{"compound": "4H-SiC", "system": "niobium-on-silicon substitution, 4H, Si(k) site, charge state -1, 2 unpaired electrons", "method": "HSE06 (partly with r2SCAN force constants) + T-matrix", "remark": "not checked against measurements; the defect's scattering is probably a little low; a charged defect's resonance can depend on the cell's size; leaves out scattering by the defect's spin or reorientation; rough, as its electronic state depends on the k-points", "lowest frequency of resonant phonon scattering, identified from phase shifts, sharp or broad [THz]": 3.8}
{"compound": "MgO", "space_group": "Fm-3m", "system": "niobium-on-magnesium substitution, in the q = +3 charge state", "method": "r2SCAN + T-matrix", "remark": "not checked against measurements; the defect's scattering is probably a little low; a charged defect's resonance can depend on the cell's size", "lowest frequency of resonant phonon scattering, identified from phase shifts, sharp or broad [THz]": 5.2}
{"compound": "c-BN", "system": "silicon interstitial, charge-neutral", "method": "PBEsol (partly with r2SCAN force constants) + T-matrix", "remark": "not checked against measurements; from a small supercell, whose images affect the defect strongly", "lowest frequency of resonant phonon scattering, identified from phase shifts, sharp or broad [THz]": 5.4}
{"compound": "zincblende GeSi", "system": "phosphorus interstitial, ordered host, defect in charge state +1", "method": "PBEsol (partly with r2SCAN force constants) + T-matrix", "remark": "not checked against measurements; from a small supercell, whose images affect the defect strongly; the real, disordered material conducts heat much less well; the force constants are rough", "lowest frequency of resonant phonon scattering, identified from phase shifts, sharp or broad [THz]": 1.9}
{"compound": "bixbyite In2O3", "space_group": "Ia-3", "system": "silicon interstitial, in the q = +4 charge state", "method": "HSE06 (partly with r2SCAN force constants) + T-matrix", "remark": "not checked against measurements; the defect's scattering is probably a little low; a charged defect's resonance can depend on the cell's size", "lowest frequency of resonant phonon scattering, identified from phase shifts, sharp or broad [THz]": 2.1}
{"compound": "α-Al2O3", "space_group": "R-3c", "system": "C on O's site, charge -2", "method": "PBEsol (partly with r2SCAN force constants) + T-matrix", "remark": "not checked against measurements; the defect's scattering is probably a little low; a charged defect's resonance can depend on the cell's size; the change in the bonds probably reaches beyond the atoms calculated", "lowest frequency of resonant phonon scattering, identified from phase shifts, sharp or broad [THz]": 7.0}
{"compound": "monoclinic HfO2", "space_group": "P21/c", "system": "interstitial H, charge -1", "method": "PBEsol (partly with r2SCAN force constants) + T-matrix", "remark": "not checked against measurements; the defect's scattering is probably a little low; a charged defect's resonance can depend on the cell's size; the host's anharmonic force constants fit less well than usual", "lowest frequency of resonant phonon scattering, identified from phase shifts, sharp or broad [THz]": 7.7}
{"compound": "cubic BAs", "space_group": "F-43m", "system": "interstitial N, charge +1", "method": "PBEsol (partly with r2SCAN force constants) + T-matrix", "remark": "not checked against measurements; from a small supercell, whose images affect the defect strongly; rough, as an atom is too loosely held to be harmonic; rough, as its distortion may be an artifact of one k-point", "lowest frequency of resonant phonon scattering, identified from phase shifts, sharp or broad [THz]": 3.0}
{"compound": "C", "space_group": "Fd-3m", "system": "Pt on C's site, charge +1, 1 unpaired electron", "method": "r2SCAN + T-matrix", "remark": "not checked against measurements; leaves out scattering by the defect's spin or reorientation; rough, as its electronic state depends on the k-points; the force constants are rough", "lowest frequency of resonant phonon scattering, identified from phase shifts, sharp or broad [THz]": 3.9}
{"compound": "zincblende GaAs", "space_group": "F-43m", "system": "iron interstitial, defect charge +1, spin magnetic moment 3 μB", "method": "PBEsol (partly with r2SCAN force constants) + T-matrix", "remark": "not checked against measurements; the defect's scattering is probably a little low; a charged defect's resonance can depend on the cell's size; leaves out scattering by the defect's spin or reorientation; rough, as an atom is too loosely held to be harmonic; sensitive to a small gap between the defect's levels", "lowest frequency of resonant phonon scattering, identified from phase shifts, sharp or broad [THz]": 0.80}
{"compound": "c-Si", "system": "substitutional rhodium atom, charge state q = 0, spin S = 1/2", "method": "HSE06 (partly with r2SCAN force constants) + T-matrix", "remark": "not checked against measurements; leaves out scattering by the defect's spin or reorientation; rough, as its electronic state depends on the k-points", "lowest frequency of resonant phonon scattering, identified from phase shifts, sharp or broad [THz]": 1.4}
{"compound": "GaInZnO4", "space_group": "R3m", "system": "iron-on-indium substitution, ordered approximant, q = +2 defect with 3 unpaired e⁻", "method": "PBEsol (partly with r2SCAN force constants) + T-matrix", "remark": "not checked against measurements; the defect's scattering is probably a little low; a charged defect's resonance can depend on the cell's size; leaves out scattering by the defect's spin or reorientation; the change in the bonds probably reaches beyond the atoms calculated; the real, disordered material conducts heat much less well", "lowest frequency of resonant phonon scattering, identified from phase shifts, sharp or broad [THz]": 2.3}
{"compound": "rutile SnO2", "system": "sodium-on-tin substitution, in the q = -3 charge state", "method": "PBEsol (partly with r2SCAN force constants) + T-matrix", "remark": "not checked against measurements; the defect's scattering is probably a little low; a charged defect's resonance can depend on the cell's size; the change in the bonds probably reaches beyond the atoms calculated", "lowest frequency of resonant phonon scattering, identified from phase shifts, sharp or broad [THz]": 2.7}
{"compound": "wurtzite ZnO", "space_group": "P63mc", "system": "interstitial Fe, charge +2, 4 unpaired electrons", "method": "HSE06 (partly with r2SCAN force constants) + T-matrix", "remark": "not checked against measurements; the defect's scattering is probably a little low; a charged defect's resonance can depend on the cell's size; leaves out scattering by the defect's spin or reorientation", "lowest frequency of resonant phonon scattering, identified from phase shifts, sharp or broad [THz]": 1.7}
{"compound": "beta-Si3N4", "system": "tin-on-silicon substitution, charge state -2, Sn relaxed off-center, resembling an interstitial–vacancy pair", "method": "r2SCAN + T-matrix", "remark": "not checked against measurements; the defect's scattering is probably a little low; a charged defect's resonance can depend on the cell's size; this method makes the pure crystal's conductivity far too high", "lowest frequency of resonant phonon scattering, identified from phase shifts, sharp or broad [THz]": 3.2}
{"compound": "wurtzite InN", "system": "fluorine-on-nitrogen substitution, in the q = +2 charge state", "method": "HSE06 (partly with r2SCAN force constants) + T-matrix", "remark": "not checked against measurements; the defect's scattering is probably a little low; a charged defect's resonance can depend on the cell's size", "lowest frequency of resonant phonon scattering, identified from phase shifts, sharp or broad [THz]": 2.2}
{"compound": "zincblende InP", "system": "carbon-on-phosphorus substitution, in the q = -1 charge state", "method": "HSE06 (partly with r2SCAN force constants) + T-matrix", "remark": "not checked against measurements; the defect's scattering is probably a little low; a charged defect's resonance can depend on the cell's size", "lowest frequency of resonant phonon scattering, identified from phase shifts, sharp or broad [THz]": 3.1}
{"compound": "cubic AlSb", "system": "iron interstitial, defect charge +1, spin magnetic moment 3 μB", "method": "PBEsol (partly with r2SCAN force constants) + T-matrix", "remark": "not checked against measurements; the defect's scattering is probably a little low; a charged defect's resonance can depend on the cell's size; leaves out scattering by the defect's spin or reorientation; sensitive to a small gap between the defect's levels", "lowest frequency of resonant phonon scattering, identified from phase shifts, sharp or broad [THz]": 2.5}
{"compound": "zincblende GaP", "system": "chromium-on-gallium substitution, defect charge -1, spin magnetic moment 4 μB", "method": "r2SCAN + T-matrix", "remark": "not checked against measurements; the defect's scattering is probably a little low; a charged defect's resonance can depend on the cell's size; leaves out scattering by the defect's spin or reorientation; rough, as its electronic state depends on the k-points", "lowest frequency of resonant phonon scattering, identified from phase shifts, sharp or broad [THz]": 1.3}
{"compound": "2H-AlN", "system": "chromium-on-aluminum substitution, defect charge +1, spin magnetic moment 2 μB", "method": "HSE06 (partly with r2SCAN force constants) + T-matrix", "remark": "not checked against measurements; the defect's scattering is probably a little low; a charged defect's resonance can depend on the cell's size; leaves out scattering by the defect's spin or reorientation", "lowest frequency of resonant phonon scattering, identified from phase shifts, sharp or broad [THz]": 6.2}
{"compound": "diamond-cubic Ge", "space_group": "Fd-3m", "system": "substitutional bismuth atom, in the q = +1 charge state", "method": "HSE06 (partly with r2SCAN force constants) + T-matrix", "remark": "not checked against measurements", "lowest frequency of resonant phonon scattering, identified from phase shifts, sharp or broad [THz]": 1.7}